Computed values

Crystal & Space group & System & Functional & Remark & Result \\
\hline
elementary step CH$_{3}$CH(CH$_{3}$)NC(CH$_{3}$)NC(CH$_{2}$)CH$_{3}$* → CH$_{3}$CH(CH$_{3}$)NC(CH$_{3}$)NC(CH)CH$_{3}$* + H* at the Co/Si-terminated (100) surface of CoSi & - & - & rev-vdW-DF2 & this method missed its lab check & reaction barrier measured from the adsorbed reactant 1.28 eV \\
H_i point defect near the interface of a-HfO$_{2}$ on a-SiO$_{2}$ & - & on the a-HfO$_{2}$ side, 5.5 Å from interface 2, bonds: 1 O at charge +2, 3 Hf at charge -1 & hybrid DFT (HSE06) & one site in one model & integrated spin density in charge state -1 0.00 μ_B; shortest bond length of the H atom, to Hf, charge state -1 2.032 Å; IAO partial charge on H (charge state -1) -0.26 e \\
AlN(0001), with NH2 on three in four of the top Al atoms and NH3 on the rest, carrying the product of Ru(tmm)(CO)3 → Ru(tmm)(CO)2* + CO & - & reaction Ru(tmm)(CO)2* + H2 → RuH(CO)2(tmm·H)* (and then RuC6H8O2 leaves to the gas), simulation cell cross-section 1.00 nm² & r2SCAN+rVV10 & not checked against measurements; the polar slab has an unscreened field; the precursor's own reaction is doubtful; the saddle may be that of another motion & surface reaction barrier starting from the adsorbed state 0.83 eV; ΔE$_{TS}$ (vs. separated reactants) 0.75 eV \\
amorphous SiO2 with 4.1 OH per nm² & - & reaction O-[C5H13O2Si]* + HfCp2Me2 → O-Hf(C5H5)2Me* + [C5H13O2Si]Me (HfCp2Me2 = bis(cyclopentadienyl)dimethylhafnium) at a full inhibitor layer of trimethoxy(propyl)silane (bound by Si(nPr)(OMe)3 + H* → SiC5H13O2* + CH4O; 2.8 per nm²), 1.45 nm² cell, gas at 10 Pa & transition-state theory on rev-vdW-DF2//r2SCAN+rVV10 & not checked against measurements; from a constrained structure, not a true saddle; one patch of a glass that a learned potential made; the slab has a lower form; with estimated vibrations & Arrhenius activation energy referenced to the adsorbed state at 250 °C 3.33 eV; log10 of the first-order rate constant for reaction of the adsorbed species, in s⁻¹, at 250 °C -20.0; log10 of the fraction of impinging molecules that react at 250 °C -33.5 \\
4H-silicon carbide & - & tin–vacancy complex ($\mathrm{Sn_{Si}}$–$\mathrm{Va_{Si}}$), at the global minimum of its migration energy profile & DFT (PBEsol) & a rival form or path lies close; the supercell may bias an open shell's anisotropy; not checked against measurements & lowest principal value of the elastic dipole tensor for q = -2, E$_{F}$ = E$_{VBM}$ (positive = expansive) 12.0 eV; intermediate principal value of the force dipole tensor (elastic dipole, positive for dilation of the crystal) in the -2 charge state, E$_{F}$ at the valence band top 13.5 eV; highest principal component of the elastic dipole tensor, P$_{max}$ (charge state -2, Fermi level at the valence band maximum, positive for expansion of the host) 25.4 eV \\
reaction Ti(N(CH3)2)2Cl2* → Ti(CH3NCH2)(N(CH3)2)Cl2* + H* on Si-terminated C54-TiSi2(111) & - & - & r2SCAN+rVV10//rev-vdW-DF2 & this method puts whole depositions too far uphill & ΔE of reaction with adsorbates at infinite separation 0.54 eV \\
low-density a-InGaZnO$_{4}$ (ρ = 5.53 g/cm³) & - & In atom (bonded to 4 O; 2.79 Å from the defect) at an O vacancy (charge +2; the missing O was bonded to 2 In, 1 Ga and 1 Zn; nearest metals Ga at 2.0 Å, Zn at 2.0 Å, In at 2.2 Å, In at 2.7 Å and In at 2.8 Å) & HSE06 on r2SCAN geometries & such values missed their lab check, which had only other elements; a learned potential made the glass & ¹¹⁵In quadrupolar coupling constant C_Q 258 MHz \\
zirconium trialuminide (Al$_{3}$Zr) & I4/mmm & antisite aluminum on the zirconium sublattice ($\mathrm{Al_{Zr}}$), D0₂₃ structure & r2SCAN + dilute-defect thermodynamics with r2SCAN vibrations & not checked against measurements & log10 of the equilibrium defect concentration per lattice site at 400 °C in the stoichiometric crystal -14.4; log10 of the equilibrium defect site fraction (per lattice site) at 400 °C, 0.2 at.% Al excess -2.9; log10 of the equilibrium defect site fraction (per lattice site) at 400 °C, 0.2 at.% Zr excess -23.8 \\